Simulation summary

According to WC, WTaN₂ in Imm2 has a calculated band gap of 0.00 eV.